Within r2SCAN, near-interfacial V_O defect with one F atom added, a-Al2O3 on a-SiO2 (2.6 Å into the amorphous Al2O3 from interface 1) (remark: one site in one model; not checked against measurements) is found to have a F dissociation energy to interstitial F 5.1 Å into a-Al2O3, EF at mid-gap of a-Al2O3 of 2.12 eV. An ordered monolayer of the sulfonic acid C6H6O3S (R-SO3H → RSO3* + H*, R = phenyl, H* on a surface anion) on bare RuO2(110) was studied in optB88-vdW on rev-vdW-DF2 geometries (remark: not checked against measurements; r2SCAN+rVV10's magnetism here may be an artefact; a small difference, which magnifies errors; at one density or more, without spin, though the layer may be magnetic), where its ΔE per added molecule (2.55 → 3.40 molecules/nm², ΔE < 0 favorable) equals -1.6 eV. Within HSE06 on r2SCAN geometries, an In atom (bonded to 6 O at 2.14 to 2.33 Å) in amorphous In-Ga-Zn oxide (In:Ga:Zn = 2:1:1) (defect-free, quenched sample 8) (remark: such values missed their lab check, which had only other elements; a learned potential made the glass) is found to have a ¹¹⁵In nuclear quadrupole coupling constant (C_Q) of 222 MHz. Within r2SCAN, Rh (Fm-3m) (in tension along [221], other stresses relaxed) is found to have an elastic strain energy per atom under a tensile strain of 1% of 1.9 meV per atom, an elastic strain energy per atom under a tensile strain of 2.5% of 11.3 meV per atom, an elastic strain energy per atom under a tensile strain of 5% of 41.3 meV per atom and an elastic strain energy per atom under a tensile strain of 7.5% of 83.6 meV per atom. Within transition-state theory on r2SCAN+rVV10, the reaction Si-O + CH3OH → Si-OCH3 + H-O of one molecule with one Si-O bond in amorphous Si42C10O64 cell representing H-free SiOC with 9 at.% C (at one 1.66 Å bond picked as typical, with the attacked Si bonded to 3 O and 1 C, and the leaving O to 2 Si at an angle of 129° to the bond) (remark: not checked against measurements; the glass is a bond-switching model; no tunnelling or back reaction) is found to have a log10(A/s⁻¹) at 25 °C (ZPE term included in A) of 12.5, a log10 of the first-order rate constant in s⁻¹ at 400 °C for a molecule adjacent to the bond of -6.0, a log10 per-bond rate (s⁻¹, equilibrated with 1 bar of gas, 400 °C) of -9.3, a log10(A/s⁻¹) at 400 °C (ZPE term included in A) of 11.6, a log10 of the first-order rate constant in s⁻¹ at 900 °C for a molecule adjacent to the bond of 1.2 and a log10 per-bond rate (s⁻¹, equilibrated with 1 bar of gas, 900 °C) of -3.7. a shorted capacitor of polar (Pca21) HfO2 (001) between C-ended TiC(111) electrodes (8 cation planes thick, rock-salt TiC strained to fit the film, single domain, polarization counted from cubic fluorite, at the interface that the polarization points toward) was studied in r2SCAN+rVV10 (remark: not checked against measurements; an electrode reconstructed; an interface reacted; the film reconstructed here), where its interfacial O–Ti contact density (O in the film, Ti in the electrode) equals 15.3 per nm², its minimum O(film)–Ti(electrode) interatomic distance d_min equals 2.00 Å, its mean interfacial bond length between film O and electrode Ti equals 2.08 Å, its interfacial Hf–C contact density (Hf in the film, C in the electrode) equals 25.5 per nm², its minimum Hf(film)–C(electrode) interatomic distance d_min equals 2.21 Å and its mean interfacial bond length between film Hf and electrode C equals 2.41 Å. a Si dangling bond (backed by three N) near the interface of Si3N4 on the polar faces of Al0.25Ga0.75N (1.0 Å into the amorphous Si3N4 from interface 2, the N face, (000-1), of Al0.25Ga0.75N against Si3N4, total charge 0, reaction: Si-H + HF → Si-F + H2) was studied in r2SCAN+rVV10 (remark: one path at one site in one model; not checked against measurements), where its activation energy of the forward reaction equals 1.89 eV, its energy of the transition state relative to the final state equals 1.74 eV and its reaction energy (negative = exothermic) equals 0.15 eV. AlH3 on Al/Cu-terminated θ-CuAl2(101) was studied in optB88-vdW//rev-vdW-DF2 (remark: the same calculation in rev-vdW-DF2 missed its lab check), where its binding energy to the surface (negative if bound) equals -1.55 eV and its energy of formation from Al(s) and H2(g) equals -0.34 eV. Within HISS, interstitial Cl in loosely packed, low-density amorphous InGaZnO4 (4.75 g/cm³) (at a site where it rests at charge -1 as a chloride ion, with Cl bonded to In at 2.60 Å, Zn at 2.71 Å, Fermi level at the conduction band minimum, against ½Cl2) (remark: a learned potential made the glass; not checked against measurements; one site in one model) is found to have a formation energy of the defect in the -1 charge state of -1.90 eV. a short-circuited TiN(111)/Hf0.5Zr0.5O2(001)/TiN(111) capacitor with a polar Pca2_1 film and Ti-terminated electrodes (8 cation planes thick, ordered alloy, rock-salt TiN strained to fit the film, single domain, polarization counted from cubic fluorite, with Ge in place of all the outermost cations at its top interface, polarized toward the top interface, at the interface that the polarization points away from) was studied in r2SCAN+rVV10 (remark: not checked against measurements; an interface reacted), where its interfacial O–Ti contact density (O in the film, Ti in the electrode) equals 22.7 per nm², its minimum O(film)–Ti(electrode) interatomic distance d_min equals 2.08 Å, its mean interfacial bond length between film O and electrode Ti equals 2.15 Å, its interfacial Zr–Ti contact density (Zr in the film, Ti in the electrode) equals 13.9 per nm², its minimum Zr(film)–Ti(electrode) interatomic distance d_min equals 2.93 Å and its mean interfacial bond length between film Zr and electrode Ti equals 3.49 Å. An O atom (bonded to 1 In and 2 Ga; 1.70 Å from the defect) at interstitial H (charge -1; as a hydroxyl; nearest metals Ga at 2.4 Å, In at 2.6 Å, Ga at 2.6 Å, Ga at 2.9 Å and In at 3.2 Å) in amorphous InGaO_x (In/Ga = 1/5) was studied in LAK on r2SCAN geometries (remark: such values missed their lab check; a learned potential made the glass; metals trap two of the electrons, and in HSE06 such forms are almost never as stable as charge +1; includes a lasting rearrangement of the glass), where its oxygen-17 quadrupolar coupling C_Q equals 4.25 MHz. Within r2SCAN, an O atom (bonded to 2 In and 1 Ga; 3.36 Å from the defect) at an O vacancy (charge 0; the missing O was bonded to 3 In and 1 Ga; nearest metals In at 1.7 Å, Ga at 2.1 Å, In at 2.3 Å, In at 2.4 Å and Ga at 3.0 Å) in amorphous InGaO_x (In/Ga = 1/2) (remark: not checked against measurements; a learned potential made the glass; with the core hole its sign may differ) is found to have an initial-state O 1s core-level shift (CLS) from the mean O binding energy in the defect-free film of 0.19 eV and an initial-state contribution to the O 1s binding energy shift, referenced to the same atom with no defect present of 0.14 eV. A Li dopant on a Ga site in alpha-GaN (neutral, 2 unpaired electrons, averaged over directions) was studied in r2SCAN + T-matrix and Boltzmann transport (remark: this method missed its lab check; leaves out scattering by the defect's spin or reorientation; the change in the bonds probably reaches beyond the atoms calculated; rough, as it's largely extrapolated to long waves; sensitive to a small gap between the defect's levels), where its κph (T = 300 K, n_def = 1 × 10²¹ cm⁻³) equals 28.1 W m⁻¹ K⁻¹. Within optB88-vdW//rev-vdW-DF2, the reaction RuCp2* → Ru(Cp)* + (Cp)* on Al-terminated RuAl(100) precovered with 14.9 Al per nm² (1.61 nm² cell) (remark: the same calculation in rev-vdW-DF2 missed its lab check on clean surfaces' barriers; the layer is metastable; DFT didn't follow the whole path) is found to have a forward activation barrier from the adsorbed reactant of 0.09 eV and an apparent activation energy relative to the gas-phase reactant of -0.73 eV. Within HSE06 on r2SCAN+rVV10 geometries, sphalerite-type ZnO with Se on 2.08% of the anion positions (stress-free, Zn48O47Se cell) (remark: not checked against measurements) is found to have an E − Ewz of 21.0 meV per formula unit. Within optB86b-vdW on r2SCAN geometries, Ni diffusing by the vacancy mechanism in MoP (P-6m2) (on Mo's site, paired with a vacancy of Mo) (remark: not checked against measurements; activation energies built on it missed their lab check) is found to have an in-plane migration barrier, (001) plane of 3.68 eV, an Em (3D), upper bound of 5.16 eV and an energy of the highest solute–vacancy exchange transition state above the lowest-energy solute–vacancy pair of 0.57 eV. The band of the antisymmetric N-C stretch of CH3 bonded to N (3 modes per cell) at the reacting site after the step Zn-O-H* + Hf(NMe2)4 → Zn-O-Hf(NMe2)3* + HNMe2 (earlier: ZnMe2 binds at O-H and loses Me as CH4, then H2O replaces the grafted group's Me with OH, releasing CH4) on alpha-cristobalite SiO2 (101) surface carrying 4.9 × 10¹⁴ single silanols/cm² (1.6 nm² cell) was studied in rev-vdW-DF2 (remark: not checked against measurements; the product may have lower forms), where its surface-normal component of the infrared intensity per cell equals 37 km/mol. Within HSE06, an Os dopant on a Si site in 4H-SiC (4H polytype, charge +2, spin 1, on the quasi-cubic site of Si, about C3v symmetry, nucleus: Si with 4 C at 1.87 to 1.94 Å, 3.16 Å from the atom with the most spin, mean of 9 alike) is found to have a ∫(ρ↑ − ρ↓) dV over the atom's Voronoi cell of 0.026 electrons, a s-orbital spin population in the atom's PAW sphere of 0.004 electrons, a local p-channel spin population (PAW-sphere projection) of 0.015 electrons and an integrated d spin density inside the atomic PAW sphere of 0.002 electrons. Within binary-encounter-Bethe (BEB) theory on G0W0 levels//ωB97X-D3(BJ), gaseous CrBr3 (name: chromium tribromide) (remark: not checked against measurements) is found to have a 12 eV total electron ionisation (EI) cross-section of 0.577 Å², a 15 eV total electron ionisation (EI) cross-section of 3.28 Å², a 20 eV total electron ionisation (EI) cross-section of 7.18 Å², a 30 eV total electron ionisation (EI) cross-section of 11.9 Å², a 50 eV total electron ionisation (EI) cross-section of 15.2 Å² and a 70 eV total electron ionisation (EI) cross-section of 15.7 Å². The reaction O-H* + SiI4 → O-SiI3* + HI (first ligand exchange) on hydroxylated monoclinic HfO2(-111) surface bearing 2.3 terminal OH and 2.3 bridging OH per nm² (1.31 nm² cell) was studied in r2SCAN+rVV10 (remark: not checked against measurements; the reference surface relaxed to a lower form; the surface rearranged as it relaxed), where its reaction energy with reactants and products at infinite separation equals -1.25 eV, its ΔE (separated reactants → adsorbed products, before desorption) equals -1.76 eV and its ΔE for desorption of the volatile product equals 0.51 eV. An As-site vacancy neighboring a Ga-on-As antisite in zinc-blende GaAs (charge 0, spin 1/2, about C1 symmetry, nucleus: Ga with 3 As at 2.50 to 2.63 Å and 1 Ga at 2.80 Å, 5.2 Å from the atom with the most spin) was studied in DD-PBE0 on HSE06 geometries, where its ∫(ρ↑ − ρ↓) dV over the atom's Voronoi cell equals -0.003 electrons. The reaction Ta-N + CH3OH → Ta-OCH3 + H-N of one molecule with one Ta-N bond in Ta3N5 (amorphous) (at one 2.11 Å bond picked for a low transition state, with the attacked Ta bonded to 6 N, and the leaving N to 4 Ta at angles of 95°, 119° and 148° to the bond, at the transition state) was studied in r2SCAN+rVV10 (remark: a learned potential made the glass; other bonds change too; the attacked bond doesn't fully break), where its Bader atomic charge Q of the attacked tantalum centre equals 2.63 e, its partial charge (Bader) on the leaving N equals -1.53 e, its atoms-in-molecules (AIM) net charge of the molecule's oxygen equals -1.20 e and its transferred-H Bader charge equals 0.57 e. Within HISS, a Ga-site vacancy neighboring a S dopant on an O site in beta-Ga2O3 (C2/m) (on the Ga site with 4 O neighbours at a mean 1.84 Å and the O site with 3 Ga neighbours at a mean 1.87 Å, net spin 1 μB at charge +2 and 0 μB at charge +1, in a metastable form at charge +1) (remark: it has rearranged away from the named sites; one charge is never the lowest (negative U); the same atoms are lower as another defect; this method missed its lab check) is found to have an ε(+1/+2) − Ev of 3.75 eV and an Ec − ε(+1/+2) of 1.64 eV. Within r2SCAN+rVV10 on rev-vdW-DF2 geometries, an ordered monolayer of the alkyne C20H38 (R-C≡CH → RCC* + ½ H2, R = octadecyl) on pristine (110) face of NiAl (remark: this kind of calculation missed its lab check) is found to have an energetically most favourable coverage on a per-molecule basis, of 3.46 and 4.33 of 4.33 molecules/nm².